First-principles data

Formula & Space group & Case & Method & Remark & Result \\
\hline
AuAg2Cu2In7 & P2 & biaxially strained by -3% in the (001) plane & DFT (PBEsol) & doubtful & energy relative to the unstrained structure 12.05 meV per atom \\
hafnium titanate & Pc & (010) plane strained biaxially by -1.5%, remaining dimensions unchanged & DFT (PBEsol) & - & energy relative to the unstrained structure 9.256 meV per atom; half-trace of the in-plane stress tensor (compression negative) -9.119 GPa \\
SnZrO3 & R3m & +1% biaxial strain in the (0001) plane, other dimensions held & r2SCAN meta-GGA & - & energy relative to the unstrained structure 3.233 meV per atom; half-trace of the in-plane stress tensor (compression negative) 3.462 GPa \\
Zr3Fe4Sb2 & P-62m & +4.5% axial strain in the [11-20] direction & DFT (PBE) & - & energy relative to the unstrained structure 14.03 meV per atom; uniaxial stress (tension positive) 5.508 GPa \\